DFT results

Pt(111) (clean surface), surface Pt atom (bonded to H and 9 Pt, and to Si of the adsorbate; 0.2 Å above the adsorbate-free surface's top heavy atom) beside reacted SiH2I2 (split into SiH (on Pt), H (on Pt) and 2 × I (on Pt)), surface coverage 0.94 nm⁻² / r²SCAN ΔSCF on r²SCAN+rVV10 geometries (remark: its lab check passed, but had no case like this; other products may be lower) / EB(Pt 4f7/2) (EF = 0, calibrated to one experimental line) 71.72 eV / Pt 4f7/2 core-level shift with respect to the substrate line 0.66 eV / Pt 4f7/2 XPS shift due to initial-state effects, measured from the substrate's own peak 0.15 eV / final-state contribution to the Pt 4f7/2 core-level shift relative to the substrate peak 0.51 eV